{"formula": "SnGe3S4", "sg": "Cmmm", "xc": "GGA-PBEsol", "energy of formation [eV/atom]": -0.30}